Ba2 Ca1 O18 P4 V2 (space group Pc, #7) by r2SCAN => energy above the ground-state hull 16 meV/atom, crystal binding energy relative to isolated atoms 5.76 eV per atom, density ρ 3.83 g/cm3
strontium iron tungsten oxide Sr₄Fe₃WO₁₂ (space group P4/mmm, #123) by r²SCAN+U => total spin magnetic moment with spin-orbit coupling 4.00 μB per formula unit
Y-Fe-Ga compound Y₆FeGa₂ (space group P6̄2m, #189) by r2SCAN => minimum Y–Fe interatomic distance 2.95 Å, minimum Y–Ga interatomic distance 2.98 Å
Ca-Rh-Ga compound CaRh₂Ga (space group P6₃/mmc, #194) by r2SCAN => ε_2 at 3 eV excluding the intraband (Drude) term 7.6, ε_2 at 5 eV excluding the intraband (Drude) term 5.6
Sr-Pt-Zn compound Sr₂Pt₃Zn₄ (space group Cmce, #64) by r2SCAN => Sr 4d PDOS at E_F (states/eV/Sr atom) 0.50, Pt 5d PDOS at E_F (states/eV/Pt atom) 0.18, Zn 3d PDOS at E_F (states/eV/Zn atom) 0.008
lanthanum yttrium rhodium germanide LaYRh₄Ge₄ (space group P4/mmm, #123) by r2SCAN => number of 4d electrons per rhodium atom in filled states 8.3, Rh 4d-band center vs. E_F (occupied states) -3.16 eV, number of 4s electrons per germanium atom in filled states 1.3, Ge 4s-band center vs. E_F (occupied states) -9.58 eV, number of 4p electrons per germanium atom in filled states 2.8, Ge 4p-band center vs. E_F (occupied states) -3.85 eV
bismuth manganese oxide BiMn₃O₈ (space group P4₃32, #212) by r²SCAN+U => modulus of rigidity 59.7 GPa, E 149 GPa, Poisson's ratio (μ) 0.24, density ρ 5.48 g/cm3, inverse volume compressibility 97.0 GPa, universal elastic anisotropy (A_U) 0.65
thallium vanadium selenide Tl₃VSe₄ (space group I4̄3m, #217) by r²SCAN+rVV10 => ratio of bulk to shear moduli (K/G) 3.14, P-wave velocity V_P 2.37 km/s, transverse speed of sound 1.12 km/s, Debye sound velocity v_D 1.26 km/s, Debye temp. 122 K, κ_min 0.27 W/mK
ZrNbGa6 (space group P4/mmm) by r2SCAN => reflectivity (450 nm) 57 %, reflectivity (550 nm) 54 %, reflectivity (633 nm) 51 %, reflectivity (650 nm) 51 %
Pd-Pt-Ag compound PdPtAg₄ (space group Pmmm, #47) by r2SCAN => ΔH_f -0.04 eV per atom
η-carbide-type Mo₃Fe₃N by r2SCAN => ΔH_f -0.13 eV per atom
calcium ruthenium indium nitride Ca₂RuInN (space group P4/mmm, #123) by r2SCAN => volume-normalized absorption cross section of a small nanosphere in water (400–700 nm) 25 μm²/μm³, volume-normalized absorption cross section of a small nanosphere in water (700–1350 nm) 5.3 μm²/μm³
Hf-Ir-Bi compound Hf₆IrBi₂ (space group P6̄2m, #189) by r2SCAN => ε_2 at 3 eV excluding the intraband (Drude) term 14, ε_2 at 5 eV excluding the intraband (Drude) term 13
zirconium iridium sulfide Zr₃IrS (space group Cmcm, #63) by r2SCAN => ε′(633 nm) -1.9, absorptive part ε_2 of the complex permittivity for 633 nm light 22
Au3Zn4Ga (space group P4/mmm) by r2SCAN => volume-normalized absorption cross section of a small nanosphere in water (400–700 nm) 8.4 μm²/μm³, volume-normalized absorption cross section of a small nanosphere in water (700–1350 nm) 2.4 μm²/μm³
Zr4CuGa3 (space group Pmm2) by r2SCAN => ε_2 at 3 eV excluding the intraband (Drude) term 11, ε_2 at 5 eV excluding the intraband (Drude) term 7.8
SrAl₃CmO₇ (space group Cmm2, #35) by r2SCAN => maximum spin moment within an atomic sphere 6.41 μB, mean spin splitting ⟨ΔE_s⟩ of the filled bands (topmost 1 eV) 0.006 eV, mean spin splitting ⟨ΔE_s⟩ of the empty bands (lowest 1 eV) 0.003 eV, energy of the lowest competing magnetic order relative to the lowest altermagnetic order -0.1 meV per magnetic atom
Ge1 Pd1 Sb1 (space group P2₁/c, #14) by r2SCAN => single-crystal elastic constant C46 1.4 GPa
tantalum nickel boride TaNi₄B₂ (space group Cmmm, #65) by r2SCAN => number of 5d electrons per tantalum atom in filled states 3.9, Ta 5d-band center vs. E_F (occupied states) -3.73 eV, number of 3d electrons per nickel atom in filled states 8.8, Ni 3d-band center vs. E_F (occupied states) -2.42 eV, number of 2p electrons per boron atom in filled states 2.8, B 2p-band center vs. E_F (occupied states) -4.82 eV
HfTi2N (space group Cmmm) by r2SCAN => modulus of rigidity 102 GPa, E 251 GPa, Poisson's ratio (μ) 0.23, density ρ 8.07 g/cm3, inverse volume compressibility 157 GPa, universal elastic anisotropy (A_U) 0.46
Ag3 Eu1 P2 S8 (space group C2/c, #15) by r2SCAN => μ_0M 0.22 T, DOS spin polarization at E_F 55 %
ScNi15Al4 (space group P4/mmm) by r2SCAN => Sc 3d PDOS at E_F (states/eV/Sc atom) 0.18, Ni 3d PDOS at E_F (states/eV/Ni atom) 0.60, Al 3p PDOS at E_F (states/eV/Al atom) 0.13
YBi3O4Cl4 (space group Pmm2) by r²SCAN+rVV10 => principal component of the electric field gradient at the yttrium site 5.45 ×10²¹ V/m², electric field gradient asymmetry η at the yttrium nucleus 0.28
sodium silver thorium sulfide Na₂Ag₂ThS₄ (space group C2/m, #12) by r2SCAN => energy above the ground-state hull 48 meV/atom, crystal binding energy relative to isolated atoms 4.12 eV per atom, density ρ 4.95 g/cm3, formation energy E_f calculated with spin–orbit coupling (SOC) -1.272 eV per atom